rutile-type TiO2–SiO2 superlattice with (100) interfaces, layer thicknesses of 3 and 1 cation planes, stress-free P2/m structure, axes labeled as in ideal rutile
functional: PBEsol on r2SCAN+rVV10 geometries
remark: not checked against measurements
mean Born effective charge of O along a: -2.69 e
mean Born effective charge of O along b: -2.66 e
mean Born effective charge of O along c: -3.39 e

rutile-type TiO2–SiO2 superlattice with (110) interfaces, 1 and 1 cation planes in turn, stress-free, space group Pmm2, the ideal rutile cell's axes a ≤ b
functional: PBEsol on r2SCAN+rVV10 geometries
remark: not checked against measurements
mean Born effective charge of O along a: -2.44 e
mean Born effective charge of O along b: -2.44 e
mean Born effective charge of O along c: -2.85 e